First-principles data

NpSeO5 in P21/m; HSE06+D3(BJ); theoretical band gap: 3.2 eV
LaRhP in I41md; HSEsol+SOC; theoretical band gap: 0.0 eV; vs experimental value: band gap 0 eV (a metal, no gap)
Sr₂PdAuIn₄ in Amm2; HSEsol; theoretical band gap: 0.0 eV
RbNaS in P4/nmm; DFT-PBEsol; theoretical band gap: 2.3 eV
Hg₃STe₂ in I4̄m2, (100) face, d_slab = 8.9 Å; TASK; theoretical band gap: 0.9 eV
KBa₂BiO₅ in Immm; PBEsol+D3(BJ); theoretical band gap: 1.5 eV
CdZn₂STe₂ in I4̄m2; HISS; theoretical band gap: 2.1 eV
CaRh₂Al₂ in P4/nmm; r²SCAN+rVV10; theoretical band gap: 0.0 eV
Au2Cu2Sn in P4/mbm; SG4; theoretical band gap: 0.0 eV
Nb₄Ga₂BC in P3̄1m; optB86b-vdW; theoretical band gap: 0.0 eV
BaMgAsF, (100) thin film, thickness: approx. 11 Å, indexing: ordered cell, substitution: Sb for outermost As; DFT-HSE06; theoretical band gap: 1.3 eV
C40 vanadium disilicide, (112̄0) face, d_slab = 5.3 Å; DFT-HSE06; theoretical band gap: 0.0 eV; vs experimental value: bulk VSi2 (P6222): band gap 0 eV (a metal, no gap)